formula & symmetry & case & method & remark & result \\
\hline
hexagonal Ti$_{4}$SiC$_{2}$As & P-6m2 & neutral Ti monovacancy (site 1 of 2), 32-site supercell & r2SCAN meta-GGA & - & density of states within about 0.4 eV of the Fermi level 0.440 states/eV per atom \\
cubic PuPt$_{5}$ & F-43m & Pd atom occupying a Pt lattice site (6-fold site), 1 out of 20 & BEEF-vdW & not the ground state & density of states within about 0.4 eV of the Fermi level 1.578 states/eV per atom; spin polarisation near the Fermi level 55.54 %; net spin moment of the cell 16.12 μB; largest spin moment on one atom 4.722 μB \\